DFT (PBEsol) run on orthorhombic MgCo6Zn6 (Immm, No. 71), neutral missing cobalt atom (v_Co) (site 1 of 2), 26-atom cell finished: density of states within about 0.4 eV of the Fermi energy = 0.780 states/eV per atom, spin polarization ratio near the Fermi energy = -46.80 %, cell spin magnetic moment = 13.34 μ_B, largest atomic spin magnetic moment = 1.416 μ_B
r2SCAN+rVV10 run on D019 MoIr3 finished: density of states within about 0.4 eV of the Fermi energy = 0.607 states/eV per atom
DFT (LDA) run on Ti3VSi2Ge2 (Pmmm) finished: density of states within about 0.4 eV of the Fermi energy = 0.676 states/eV per atom
TM run on hexagonal Mg3RhPd2Ga3 (P-62m, No. 189), copper incorporated on the magnesium sublattice (Cu_Mg), 1 in 9 finished: density of states within about 0.4 eV of the Fermi energy = 0.422 states/eV per atom
DFT (LDA) run on cubic AuCuSi (F-43m, No. 216), neutral oxygen interstitial (O_i), 24-atom cell finished: density of states within about 0.4 eV of the Fermi energy = 0.333 states/eV per atom
r2SCAN+SOC run on monoclinic PdAgS4 (P2/c, No. 13), neutral missing palladium atom (v_Pd), 24-atom cell (remark: doubtful: the cell's symmetry or starting geometry may have kept it from a lower structure) finished: density of states within about 0.4 eV of the Fermi energy = 0.499 states/eV per atom
hybrid DFT (HSE06) run on tetragonal Ca2Pt7GaSi3 (I-4m2, No. 119), arsenic incorporated on the silicon sublattice (As_Si) (5-fold site), 1 in 6 finished: density of states within about 0.4 eV of the Fermi energy = 0.249 states/eV per atom
hybrid DFT (HSE06) run on monoclinic La3Ir7Pd2 (C2/m, No. 12) finished: density of states within about 0.4 eV of the Fermi energy = 0.571 states/eV per atom
OFR2 run on tetragonal CrAu2 (I4/mmm, No. 139) finished: density of states within about 0.4 eV of the Fermi energy = 0.610 states/eV per atom, largest atomic spin magnetic moment = 3.625 μ_B
DFT (r2SCAN) run on orthorhombic La2Au3GaAl4 (C222, No. 21), barium incorporated on the lanthanum sublattice (Ba_La), 1 in 6 finished: density of states within about 0.4 eV of the Fermi energy = 0.437 states/eV per atom
hybrid DFT (HSE06) run on NiAl2O4 (Fd-3m), As substituting for Al, 25% As finished: density of states within about 0.4 eV of the Fermi energy = 0.000 states/eV per atom, cell spin magnetic moment = 4 μ_B, largest atomic spin magnetic moment = 1.722 μ_B
DFT (PBEsol) run on monoclinic Au3Ag2Sn2 (C2/m, No. 12), indium incorporated on the silver sublattice (In_Ag), 1 in 8 finished: density of states within about 0.4 eV of the Fermi energy = 0.313 states/eV per atom
DFT (r2SCAN) run on D022 HfGa3 (I4/mmm, No. 139), tin incorporated on the gallium sublattice (Sn_Ga) (site 2 of 2), 1 in 27 finished: density of states within about 0.4 eV of the Fermi energy = 0.242 states/eV per atom
optB88-vdW run on tetragonal RhAuCu2 (P4/mmm, No. 123), neutral rhodium-on-gold antisite (Rh_Au), 32-atom cell finished: density of states within about 0.4 eV of the Fermi energy = 1.040 states/eV per atom
r2SCAN+D3(BJ)-ATM run on monoclinic Pd3Au8 (C2/m, No. 12), neutral missing palladium atom (v_Pd) (next to 11 Au and 1 Pd), 33-atom cell finished: density of states within about 0.4 eV of the Fermi energy = 0.300 states/eV per atom
DFT (r2SCAN) run on tetragonal RhPtNiAl3 (P4mm, No. 99), neutral aluminum-on-platinum antisite (Al_Pt), 24-atom cell finished: density of states within about 0.4 eV of the Fermi energy = 0.337 states/eV per atom